Computed values

r2SCAN predicts that an O atom (neighbours In at 2.13 Å (which has 4 O), In at 2.21 Å (4 O), In at 2.28 Å (5 O), In at 2.29 Å (6 O); 3.08 Å from the defect) at an O vacancy (charge +1; the missing O was bonded to 4 In; nearest metals In at 2.2 Å, In at 2.3 Å, In at 2.5 Å, In at 2.5 Å and Ga at 3.5 Å) in low-density amorphous InGaZnO4 (5.53 g/cm³) (remark: a learned potential made the glass; this form is never the stable one in HSE06) has a net s spin on the atom (in its PAW sphere) of 0.011 electrons and a net p spin on the atom (in its PAW sphere) of 0.088 electrons.